{"compound": "neutral K atom interacting with a neutral Cd atom in vacuum", "system": "lowest state found, V(r)/(Z_1Z_2e²/4πε_0r)", "method": "scalar-relativistic r²SCAN", "remark": "not checked against measurements", "screening function of the repulsive pair potential at 1.2 Å": 0.00580, "screening function of the repulsive pair potential at 1.3 Å": 0.00435, "screening function of the repulsive pair potential at 1.4 Å": 0.00327, "screening function of the repulsive pair potential at 1.5 Å": 0.00247, "screening function of the repulsive pair potential at 1.6 Å": 0.00188, "screening function of the repulsive pair potential at 1.8 Å": 0.00113}
{"compound": "an isolated pair of neutral Cr and Co atoms", "system": "lowest electronic state found, the interaction energy over the bare nuclei's repulsion", "method": "scalar-relativistic r²SCAN", "remark": "not checked against measurements", "screening function of the repulsive pair potential at 0.5 Å": 0.0585, "screening function of the repulsive pair potential at 0.6 Å": 0.0355, "screening function of the repulsive pair potential at 0.7 Å": 0.0223}
{"compound": "neutral N atom interacting with a neutral Tl atom in vacuum", "system": "lowest state found, V(r)/(Z_1Z_2e²/4πε_0r)", "method": "scalar-relativistic r²SCAN", "remark": "not checked against measurements", "screening function of the repulsive pair potential at 0.5 Å": 0.0553, "screening function of the repulsive pair potential at 0.6 Å": 0.0369, "screening function of the repulsive pair potential at 0.7 Å": 0.0248}
{"compound": "neutral W atom interacting with a neutral Tl atom in vacuum", "system": "lowest state found, V(r)/(Z_1Z_2e²/4πε_0r)", "method": "scalar-relativistic r²SCAN", "remark": "not checked against measurements; lacks spin-orbit coupling, which matters here", "screening function of the repulsive pair potential at 2 Å": 0.000103, "screening function of the repulsive pair potential at 2.2 Å": 2.67e-05, "screening function of the repulsive pair potential at 2.4 Å": -1.69e-05, "screening function of the repulsive pair potential at 2.6 Å": -4.03e-05}